Computed values

With DD-PBE0 on HSE06 geometries, we obtain for Ge on Si's site next to O on C's site in 4H-SiC (P63mc) (4H polytype, charge +1, spin 1/2, on the hexagonal site of C and the quasi-cubic site of Si, about Cs symmetry, nucleus: Si with 4 C at 1.87 to 1.89 Å, 3.09 Å from the atom with the most spin, mean of 2 alike) (remark: the isotropic part lacks core polarization) an A$_{iso}$(²⁹Si) of -19.1 MHz and an anisotropic part b of the silicon-29 hyperfine interaction (where A∥ = a + 2b) of -0.95 MHz.